When monoclinic Ba₂LaAg₅S₆ (C2/m) is calculated with HSE06, with r2SCAN's spin-orbit correction, the computed bandgap of the photodiode absorber is 2.24 eV.
We ran HSE06, without spin-orbit coupling on orthorhombic LiTbO₂ (Pnma) (remark: 4f levels left out) and found that its computed bandgap of the photodiode absorber is 6.23 eV.
We ran HSE06, with r2SCAN's spin-orbit correction on monoclinic Hg₃HfS₂Cl₆ (P2₁/c) and found that its computed bandgap of the photodiode absorber is 4.03 eV.
We ran G0W0 from r2SCAN, with r2SCAN's spin-orbit correction on monoclinic Ca₂Ge₃O₈ (C2/m) (wavelength: 193, thickness: 2000, diameter: 80, bias: 5, gap: G0W0, bands: semilocal) and found that its computed bandgap of the photodiode absorber is 5.89 eV.
We ran HSE06, with r2SCAN's spin-orbit correction on orthorhombic BaZn₂O₃ (Immm) and found that its computed bandgap of the photodiode absorber is 3.16 eV.
When beta-platinic oxide (Pnnm) is calculated with HSE06, with r2SCAN's spin-orbit correction, the computed bandgap of the photodiode absorber is 2.02 eV.
When Sr2ZnSi2O7 (P-421m) is calculated with HSE06, with r2SCAN's spin-orbit correction, the computed bandgap of the photodiode absorber is 5.81 eV.
When orthorhombic BiCdSe₂Br (Pnma) is calculated with HSE06, with r2SCAN's spin-orbit correction, the computed bandgap of the photodiode absorber is 1.76 eV.
When Al4SiC4 (P63mc) is calculated with HSE06, without spin-orbit coupling, the computed bandgap of the photodiode absorber is 1.93 eV.
When orthorhombic ScAl₃N₄ (Amm2) is calculated with HSE06, without spin-orbit coupling, the computed bandgap of the photodiode absorber is 4.13 eV.
We ran HSE06, with r2SCAN's spin-orbit correction on monoclinic BaSn₃S₄ (Pm) and found that its computed bandgap of the photodiode absorber is 1.21 eV.
When Rb2S (Pnma) (wavelength: 266, thickness: 1000, diameter: 30, bias: 2, gap: G0W0, bands: semilocal) is calculated with G0W0 from r2SCAN, with r2SCAN's spin-orbit correction, the computed bandgap of the photodiode absorber is 4.06 eV.